DFT results

Ba2TiSnO6 [P4/mmm], at 16 GPa | DFT (PBEsol) | relative volume variation: -7.732 %